{"formula": "InCrS3", "sg": "P21/m", "xc": "r²SCAN+rVV10", "magnetization M [μB/atom]": 0.0}
{"formula": "Zr-Cu-Zn compound Zr2CuZn2", "sg": "C2/m, no. 12", "xc": "r2SCAN", "magnetization M [μB/atom]": 0.1}
{"formula": "Gd2Zn(SO4)2(TeO3)2", "sg": "P-1", "xc": "r2SCAN", "magnetization M [μB/atom]": 0.7}
{"formula": "Sr-In-Pb compound Sr21In8Pb7", "sg": "Fm-3m, no. 225", "xc": "r2SCAN", "magnetization M [μB/atom]": 0.0}
{"formula": "Fe3B2O6", "sg": "Pnnm, no. 58", "xc": "r²SCAN+U", "magnetization M [μB/atom]": 0.0}
{"formula": "WRb2I2Br4", "sg": "I4/mmm, no. 139", "xc": "r²SCAN+U+rVV10", "magnetization M [μB/atom]": 0.0}
{"formula": "Sc-Ru-Zn compound Sc10RuZn3", "sg": "P63/mmc, no. 194", "xc": "r2SCAN", "magnetization M [μB/atom]": 0.1}
{"formula": "potassium thallium neptunium oxide (K3TlNp2O9)", "sg": "P-3m1, no. 164", "xc": "r2SCAN", "magnetization M [μB/atom]": 0.0}
{"formula": "sodium actinium plutonium telluride (Na2AcPuTe4)", "sg": "P2/m, no. 10", "xc": "r²SCAN+rVV10", "magnetization M [μB/atom]": 0.6}
{"formula": "Rh-Ir-Pt compound RhIrPt6", "sg": "C2/m, no. 12", "xc": "r2SCAN", "magnetization M [μB/atom]": 0.3}
{"formula": "lanthanum plutonium bromide (LaPuBr6)", "sg": "R-3, no. 148", "xc": "r²SCAN+rVV10", "magnetization M [μB/atom]": 0.6}
{"formula": "KCuH2Se2O6Br", "sg": "P2/c, no. 13", "xc": "r2SCAN", "magnetization M [μB/atom]": 0.0}